Computed values

* ordered Ta0.8Nb0.2Ru in P4/mmm, tetragonal: r2SCAN resistivity times mean free path along worst axis 16.1 ×10⁻¹⁶ Ω m², spin polarisation of current 10 %
* NbPdAu in I4mm: r2SCAN resistivity times mean free path along worst axis 11.0 ×10⁻¹⁶ Ω m²
* Ta2NbIr intermetallic in P4_2/mmc, tetragonal: r2SCAN resistivity times mean free path along worst axis 17.4 ×10⁻¹⁶ Ω m²
* Ce2Pb3Bi3 intermetallic in Pmmm, orthorhombic: r²SCAN+rVV10 resistivity times mean free path along worst axis 18.5 ×10⁻¹⁶ Ω m²
* Ti3TaN in C2/m: r2SCAN resistivity times mean free path along worst axis 39.7 ×10⁻¹⁶ Ω m²
* Mn4Pd3Au8 intermetallic in P4/mmm, tetragonal: r2SCAN resistivity times mean free path along worst axis 15.6 ×10⁻¹⁶ Ω m², spin polarisation of current 43 %
* ZrCo2Ga3 in Cmcm: r2SCAN resistivity times mean free path along worst axis 27.2 ×10⁻¹⁶ Ω m²
* rubidium potassium platinum arsenide (RbK3Pt2As2) in Pm, monoclinic: r²SCAN+rVV10 resistivity times mean free path along worst axis 734 ×10⁻¹⁶ Ω m², spin polarisation of current -21 %
* SrLa2Zn intermetallic in P4mm, tetragonal: r2SCAN resistivity times mean free path along worst axis 37.0 ×10⁻¹⁶ Ω m²
* SrRh3P3 in C2/m: r2SCAN resistivity times mean free path along worst axis 46.0 ×10⁻¹⁶ Ω m²
* Hf4RuZn3 intermetallic in P4/mmm, tetragonal: r2SCAN resistivity times mean free path along worst axis 38.1 ×10⁻¹⁶ Ω m²
* thorium rhodium silicide (ThRhSi3) in I4mm, tetragonal: r2SCAN resistivity times mean free path along worst axis 32.0 ×10⁻¹⁶ Ω m²
* hafnium titanium antimonide (Hf6TiSb2) in P-62m, hexagonal: r2SCAN resistivity times mean free path along worst axis 119 ×10⁻¹⁶ Ω m²
* LaYAl2 in Imm2: r2SCAN resistivity times mean free path along worst axis 24.2 ×10⁻¹⁶ Ω m²
* LaCoAg in C2/m: r2SCAN resistivity times mean free path along worst axis 47.2 ×10⁻¹⁶ Ω m²
* SrFe2As2 (strontium iron arsenide) in I4/mmm, tetragonal: r2SCAN resistivity times mean free path along worst axis 187 ×10⁻¹⁶ Ω m²